TiRhPtAu (Pmmm) by r²SCAN -> Fermi-surface average of v<sub>F</sub> 2.774 10⁵ m/s
tellurium disulfide (#5) by PBEsol on HSE06 bands + spin-orbit coupling (remark: doubtful: it relaxed to a cell whose proportions differ from the given one's by over 8%) -> directionally averaged electron mobility at 300 K 19.78 cm²/Vs, 300 K hole mobility μ<sub>p</sub>, avg. over crystal directions 51.72 cm²/Vs
dimolybdenum nitride (#166), P = 8 GPa by HISS+SOC -> lowest zone-center optical phonon frequency (negative if imaginary) 131.3 cm^-1
CdI2-type hafnium disulfide, P = 8 GPa by rVV10 -> calculated band gap 0.3 eV; vs lab value: HfS2 (P-3m1) at ambient pressure: band gap 1.96 eV
Bi1 K1 O2 (#15) by HSE06 -> calculated min. direct gap 2.719 eV
Bi1 K1 Li2 (#59) by SCAN -> V/N 29 Å^3/atom
RbNaLi2S2 (P4mm) by PET-OMat-S (machine-learned potential) -> V/N 22 Å^3/atom
Sr4 Zn1 (#221) by r²SCAN -> density 2.754 g/cm³, average nearest-neighbor distance ⟨d<sub>NN</sub>⟩ 3.414 angstrom, lattice constant a 6.306 angstrom, ⟨d<sub>NN</sub>⟩ (Zn site, 6-fold coordination) 3.153 angstrom